DFT results

When the point defect P_S (site 5 of 5) in ordered MoS1.25Se0.75 [P3m1] (sublattice concentration 1/15) is calculated with PBE+D3(BJ), the lattice constant a is 3.202 Å, the lattice constant c is 24.36 Å, the mean distance from the doped site to its 3 nearest neighbours is 2.416 Å and the change in volume per atom is -0.773 %. We ran DFT (PBEsol) on Cu3CdS4 [P3m1] and found that its lattice constant a is 3.688 Å and its lattice constant c is 12.55 Å. When LiBeIrCu [F-43m] is calculated with DFT (PBEsol), the lattice constant a is 5.519 Å. We ran DFT (PBEsol) on ordered PtSi0.25Ge0.75 [Pm] and found that its lattice constant a is 5.709 Å, its lattice constant b is 3.670 Å and its lattice constant c is 6.058 Å. When ZnCo [P63/mmc] is calculated with DFT (PBE), the lattice constant a is 2.604 Å, the lattice constant c is 8.349 Å, the density is 8.419 g/cm³, the mean distance to the nearest neighbour is 2.572 Å and the shortest distance between two atoms is 2.572 Å. We ran r2SCAN meta-GGA on SnSi4C5 [R3m] and found that its lattice constant a is 3.175 Å and its lattice constant c is 39.23 Å. When SiO2 [P6322] is calculated with DFT (PBEsol), the lattice constant a is 5.061 Å and the lattice constant c is 8.595 Å. Experimentally, it has a = 5.01 Å (β-tridymite (intermediate)). We ran DFT (PBE) on α-titanium and found that its lattice constant a is 2.937 Å and its lattice constant c is 4.659 Å. As measured, it has a = 2.95 Å (α, hexagonal).